KLiThS3 (Cmcm) | r²SCAN + SOC | valence-band spin splitting: 0.00 meV | spin-splitting parameter α of the valence band: 0.00 eV Å | spin-orbit-induced spin splitting in the conduction band: 0.00 meV | spin-splitting strength α in the conduction band: 0.00 eV Å
Ca2RhPt3As4 (P-4m2) | r²SCAN | ε_1 at 633 nm: -6.6 | ε_2 at 633 nm: 12
Ni6GaB2 (Immm) | r²SCAN | D(E_F): 0.41 per eV per atom
Zr3Pd2CuAl3 (P-62m) | r²SCAN | main component V_zz of the EFG tensor at Zr: 4.19 ×10²¹ V/m² | zirconium electric field gradient (EFG) asymmetry parameter: 0.59 | size of the Zr NMR quadrupolar coupling C_Q: 17.8 MHz | max. NQR freq. (Zr): 5.04 MHz | main component V_zz of the EFG tensor at Pd: 7.64 ×10²¹ V/m² | palladium electric field gradient (EFG) asymmetry parameter: 0.00
NbCoRuGa (F-43m) | r²SCAN | plasma energy: 2.81 eV | square root of the mean-square Fermi velocity: 3.47 ×10⁵ m/s | figure of merit ρ_0λ: 22.3 ×10⁻¹⁶ Ω m²
CaBiSe2F (P4/nmm) | r²SCAN+rVV10 | volume per atom: 23.5 Å³/atom
RhPd2Cu9 (P4/mmm) | r²SCAN | plasma energy: 5.67 eV | square root of the mean-square Fermi velocity: 5.67 ×10⁵ m/s | figure of merit ρ_0λ: 9.52 ×10⁻¹⁶ Ω m² | min. plasma freq.: 5.62 eV | ω_p,max: 5.69 eV | ρλ product along the best axis: 9.48 ×10⁻¹⁶ Ω m²
Sc3Mn2RhGe3 (Amm2) | r²SCAN | Mn–Ge nearest-neighbor distance: 2.55 angstrom | Rh–Ge nearest-neighbor distance: 2.57 angstrom | Sc–Ge nearest-neighbor distance: 2.78 angstrom
LaPtAuCd2 (I4mm) | r²SCAN | ρλ product along the least favorable axis: 16.0 ×10⁻¹⁶ Ω m²
SrY2CrN4 (Cmcm) | r²SCAN | ρλ product along the least favorable axis: 855 ×10⁻¹⁶ Ω m²
Y7Bi4 (C2/m) | r²SCAN+rVV10 | spin contribution to the total magnetic moment with SOC: 4.51 μB per formula unit
Sc3AsTe2 (C2/c) | r²SCAN | absorption cross section per unit volume of a small sphere in water from 400 to 700 nm: 11 μm²/μm³ | absorption cross section per unit volume of a small sphere in water from 700 to 1350 nm: 15 μm²/μm³
BaSrAsBr (R3m) | r²SCAN+rVV10 | energy above the hull (EAH): 7 meV/atom | atomisation energy per atom: 4.04 eV per atom | density: 4.47 g/cm3
GdHBrCl (P-3m1) | HSE06 | calculated VBM–CBM gap: 4.89 eV
Y4AuInO (Cmcm) | r²SCAN | volume per atom: 23.9 Å³/atom
Na3CrCl6 (P-31c) | r²SCAN+U shifted to the HSE06 gap | n_∞: 1.68 | high-frequency relative permittivity: 2.83 | RI at 589 nm: 1.72 | optical anisotropy Δn in the long-wavelength limit: 0.009 | birefringence value (Δn) at λ = 589 nm: 0.011 | Abbe number: 28
MgHf2 (I4/mmm) | r²SCAN | orbital-resolved DOS at E_F for Hf 5d (eV⁻¹ per Hf atom): 0.46
ZnCoO(PO4) (P-1) | r²SCAN+U | electron effective mass for density of states calculations: 11 m_0 | conduction band effective density of states N_c at 300 K: 8.9e+20 cm^-3 | energy difference from the first conduction band to the next with the same spin: 0.00 eV | hole effective mass m_p*: 1.8 m_0 | density of states effective mass of holes: 2.7 m_0 | N_V (300 K): 1.1e+20 cm^-3
Fe3NbV2(PO4)6 (R3) | r²SCAN+U shifted to the HSE06 gap | calculated absorption onset relative to the band gap: 0.15 eV | direct-transition absorption onset at α = 10 × 10⁴ cm⁻¹: 1.87 eV | direct absorption coefficient at 589 nm: 0.59 per μm | ideal PCE at 0.5 μm absorber thickness (direct transitions only): 21.2 %
K3Np2PuSe6 (C2/m) | r²SCAN+rVV10 shifted to the HSE06 gap | calculated absorption onset relative to the band gap: 0.10 eV | direct-transition absorption onset at α = 10 × 10⁴ cm⁻¹: 1.85 eV | direct absorption coefficient at 589 nm: 11 per μm | ideal PCE at 0.5 μm absorber thickness (direct transitions only): 25.6 %
B6P (R-3m) | r²SCAN | 11 component of the elastic stiffness tensor in Voigt notation: 494 GPa | 12 component of the elastic stiffness tensor in Voigt notation: 86.6 GPa | 13 component of the elastic stiffness tensor in Voigt notation: 70.2 GPa | 33 component of the elastic stiffness tensor in Voigt notation: 427 GPa | 44 component of the elastic stiffness tensor in Voigt notation: 209 GPa | 14 component of the elastic stiffness tensor in Voigt notation: -7.9 GPa [experimental value: C33 360 GPa]
Cs2WOCl5 (I4mm) | r²SCAN+U+rVV10 | energy above the hull (EAH): 0.0 meV/atom | density: 4.13 g/cm3
Ca5Cu2Sn (I4/mcm) | r²SCAN | interband part of Im ε(ω) at a photon energy of 0.5 eV: 70 | interband part of Im ε(ω) at a photon energy of 0.75 eV: 52 | interband part of Im ε(ω) at a photon energy of 1 eV: 22 | interband part of Im ε(ω) at a photon energy of 1.25 eV: 13 | interband part of Im ε(ω) at a photon energy of 1.5 eV: 14 | interband part of Im ε(ω) at a photon energy of 2 eV: 15
Er5Si3 (P63/mcm) | r²SCAN | 11 component of the elastic stiffness tensor in Voigt notation: 183 GPa | 12 component of the elastic stiffness tensor in Voigt notation: 44.0 GPa | 13 component of the elastic stiffness tensor in Voigt notation: 36.5 GPa | 33 component of the elastic stiffness tensor in Voigt notation: 134 GPa | 44 component of the elastic stiffness tensor in Voigt notation: 56.1 GPa
CaNi2Ga5 (Immm) | r²SCAN | size of the Ni NMR quadrupolar coupling C_Q: 2.35 MHz | max. NQR freq. (Ni): 1.18 MHz
PtF5 (C2/c) | r²SCAN+rVV10 | electron effective mass m*: 37.00 m_0
Lu6Si4O17 (P2/c) | r²SCAN | 44 component of the elastic stiffness tensor in Voigt notation: 49.1 GPa | 55 component of the elastic stiffness tensor in Voigt notation: 94.1 GPa | 66 component of the elastic stiffness tensor in Voigt notation: 58.8 GPa | 15 component of the elastic stiffness tensor in Voigt notation: -7.1 GPa | 25 component of the elastic stiffness tensor in Voigt notation: -7.5 GPa | 35 component of the elastic stiffness tensor in Voigt notation: 2.9 GPa
CeGdS3 (Pnma) | r²SCAN | ΔH_f: -2.40 eV per atom
ordered Sn0.5Ge0.5Se (R3m) | r²SCAN+rVV10 | volume per atom: 26.5 Å³/atom
C7H14MnO12 (P-1) | r²SCAN+U+rVV10 | electron effective mass for density of states calculations: 10 m_0 | conduction band effective density of states N_c at 300 K: 8e+20 cm^-3 | energy difference from the first conduction band to the next with the same spin: 0.14 eV | density of states effective mass of holes: 26 m_0 | N_V (300 K): 3.4e+21 cm^-3 | energy separation to the next valence band of the same spin: 0.00 eV
Fe2InI6Cl2 (P1) | HSE06 | calculated E_g^dir: 1.45 eV | calculated E_g (with SOC): 1.13 eV
TaPd12Zn3 (P4/mmm) | r²SCAN | ΔH_f: -0.39 eV per atom